Simulation summary

formula, space group, experiment, theory, formation enthalpy [eV per atom]
zincblende GaAs, F4̄3m, formation enthalpy -71 kJ/mol (298 K), r2SCAN meta-GGA, -0.5